Compound	Method	Remark	Binding energy of the free neutral atom to the sheet (positive if bound) [eV]
single Ga atom adsorbed on a suspended 2H-WSe2 monolayer	r2SCAN+rVV10	not checked against measurements	0.94
extra Al atom on the Se side of free-standing Janus monolayer WSSe in the 2H phase	rev-vdW-DF2	not checked against measurements	1.00
isolated N adatom on an unsupported WSi2N4 monolayer	DFT-HSE06	not checked against measurements	0.01
adsorbed Cl adatom on a free-standing single puckered layer of GeSe	DFT-HSE06	not checked against measurements	1.96
free-standing monolayer phosphorene with an Si adatom	rev-vdW-DF2	not checked against measurements	2.98